- clean RuAl(110) slab, surface Ru atom (bonded to 6 Al and 4 Ru, and to C and S of the adsorbate; level with the adsorbate-free surface's top heavy atom) beside intact adsorbed COS, coverage 1.00 × 10¹⁴ cm⁻²: RPBE ΔSCF on r2SCAN+rVV10 geometries (remark: its lab check passed, but had no case like this; its calibration, in a metal, may not carry over; at best metastable, as a reacted form is lower) binding energy of the Ru 3d5/2 photoemission line (zero at the Fermi level, calibrated using one measured line) 278.97 eV
- 0.25 ML O(hcp)/Ru(0001)-(2×2), surface Ru atom (bonded to O and 9 Ru, and to Cl of the adsorbate; 1.1 Å below the adsorbate-free surface's top heavy atom; one of 3 alike) beside the adsorbed product of the step TiCl4 → TiCl3* + Cl*, coverage 0.99 × 10¹⁴ cm⁻²: r2SCAN ΔSCF on r2SCAN+rVV10 geometries (remark: its lab check passed, but had no case like this; the product may have lower forms) binding energy of the Ru 3d5/2 photoemission line (zero at the Fermi level, calibrated using one measured line) 280.21 eV, Ru 3d5/2 binding energy shift relative to the substrate peak 0.21 eV, Ru 3d5/2 BE shift from the substrate line (initial-state part only) 0.28 eV, screening component of the substrate-referenced ruthenium 3d5/2 binding-energy shift -0.07 eV